Calculated properties

## Ta_6 cluster on α-cristobalite SiO₂(101) (2.4 OSiMe3/nm², 2.4 OH/nm²), lowest-lying isomer found, unreacted with the support
PBEsol results
remark: the same calculation in r2SCAN+rVV10 missed its lab check; an atom lies within the surface; may include a change of the surface itself; rests on an intact structure that is metastable against reacting with the surface
binding energy per atom relative to isolated adatoms (positive = bound): 4.98 eV
single-atom removal energy, referenced to an isolated adatom on the surface: 6.03 eV